First-principles data

Task: estimate the scalar-relativistic Hartree-Fock result for a neutral B atom interacting with a neutral As atom in vacuum (pair energy minus the sum of the isolated-atom energies, lowest state found) (remark: not checked against measurements).
Answer: interaction energy (1.4 Å apart) 3.714 eV, interaction energy (1.5 Å apart) 1.201 eV and interaction energy (1.6 Å apart) -0.248 eV

Task: estimate the scalar-relativistic r²SCAN result for a neutral K atom interacting with a neutral Ru atom in vacuum (pair energy minus the sum of the isolated-atom energies, lowest state found) (remark: not checked against measurements).
Answer: interaction energy (1.2 Å apart) 46.53 eV, interaction energy (1.3 Å apart) 30.14 eV, interaction energy (1.4 Å apart) 19.13 eV, interaction energy (1.5 Å apart) 11.76 eV, interaction energy (1.6 Å apart) 7.020 eV and interaction energy (1.8 Å apart) 2.307 eV